Calculated properties

DFT-LDA gives HgBe3Te4 (P-43m) a birefringence (extraordinary less ordinary index) of 0.000.
DFT (PBEsol) gives RhZrSb (F-43m) a birefringence (extraordinary less ordinary index) of 0.000.